Computed values

Crystal  Space group  Case  Theory  Remark  Total spin magnetic moment of the cell [μ_B]  Largest single-site spin moment (m_max) [μ_B]
disodium telluride (Na₂Te)  Fm3̄m  neutral interstitial Li (Liᵢ), 24-atom cell  PBE  doubtful  0.070  0.025